We ran DFT (r2SCAN) on tetragonal MnO₇RuSr₃ (space group I4mm, #107) and found that its maximum site-projected spin moment is 3.190 μ_B.